{"formula": "diffusion of the pair of substitutional Cl and a vacancy on Si sites along the (131) twin boundary in C54 TiSi2", "case": "axes labelled shortest to longest as a, b, c", "xc": "RPBE", "remark": "not checked against measurements", "E_segr vs the same defect in bulk TiSi2 (<0 = bound) [eV]": -1.33}